Simulation summary

We ran rev-vdW-DF2 on the splitting of surface-bound SiH₂Cl₂ into surface-bound SiHCl₂ and one hydrogen adatom on the Si termination of C54-TiSi₂(111) precovered with N(CH₃)₂ at an areal density of 3.7 nm⁻² (1.36 nm² cell) (remark: the layer rearranges into a higher form than its reference, and a lower one may exist) and found that its breaking Si-H bond distance at the TS is 1.88 Å, its absolute value of the transition-state imaginary frequency, frozen slab is 172 cm^-1, its Bader charge on the adsorbate in the transition state (net) is -0.71 e and its zero-point vibrational energy correction to the forward reaction barrier is -0.09 eV. When the surface reaction Si₂H₆_ads → SiH₃SiH₂_ads + H_ads on Mo(110) with 3.6 × 10¹⁴ cm⁻² of preadsorbed Br (1.12 nm² cell) is calculated with rev-vdW-DF2 (remark: a reactant or product has no intact minimum; further bonds break past the saddle), the breaking Si-H bond distance at the TS is 2.06 Å, the absolute value of the transition-state imaginary frequency, frozen slab is 501 cm^-1 and the Bader charge on the adsorbate in the transition state (net) is -1.03 e.